DFT results

crystal, space group, method, remark, formation energy [eV per atom]
Lu3Y2LaN6, #12, BLYP, doubtful: it includes the strain energy of another functional's geometry, -1.65
Pb3SrGe2Se8, #5, PET-OMAD-S (machine-learned potential), -, -0.63
Ba4Te3Se, Im-3m, MS-PBEl, -, -1.78
Ag3Zn3Ga2, C2/m, DFT-HSE06, doubtful: it includes the strain energy of another functional's geometry, -0.01
Cu2Pd3Mg, #164, PET-MAD-S 1.6 (machine-learned potential), -, -0.36
In2Ga2PSb3, R-3m, PET-OMAD-S (machine-learned potential), -, 0.01
Pt2Ta, #62, DFT-HSE06, doubtful: it includes the strain energy of another functional's geometry, -0.88
HfCl2Br2, #13, BEEF-vdW, -, -1.80
CuIr, #12, r²SCAN+SOC, -, 0.14
EuS2, #71, DFT-r2SCAN, doubtful: it includes the strain energy of another functional's geometry, -1.64
Ni4Pt3Fe6Mn, #99, OFR2, -, -0.10
MnTl2Br2Cl4, #139, DFT-PBEsol, -, -0.95
V16ON, #65, DFT (LDA), doubtful: it includes the strain energy of another functional's geometry, -0.53
PdZnPu, #74, DFT-PBEsol, -, -0.52
Ag2SrTeS, #63, r²SCAN+D3(BJ), doubtful: it includes the strain energy of another functional's geometry, -0.88
Hg2CdSTe2, #36, rVV10, doubtful: it includes the strain energy of another functional's geometry, -0.21
CrWB2, #109, DFT-r2SCAN, -, -0.39
Ag4CuIn, P4/mmm, DFT-PBEsol, -, 0.03
GaZnRhIr, #216, r²SCAN+SOC, -, -0.53
PdNiPt4Ir6, #2, SevenNet-l3i5 (machine-learned potential), -, 0.02
Sc5YS6, #12, DFT-r2SCAN, -, -2.16
Fe2GeO5, #63, DFT-r2SCAN, -, -1.63
Ni2MoTi3, #123, DFT-PBEsol, -, -0.31
BiSb3Te6, #44, DFT-PBEsol, -, -0.02